Calculated properties

1. LaTaN$_2$O in Pmc2$_1$: optB88-vdW average electron effective mass 0.66 m_e
2. lutetium disilicate in P2$_1$/c: PBEsol average electron effective mass 0.44 m_e
3. MgCdZnSe$_3$ in P6$_3$mc: LDA average electron effective mass 0.10 m_e
4. Sc$_4$MoWO$_{12}$ in Amm2: LDA average electron effective mass 2.20 m_e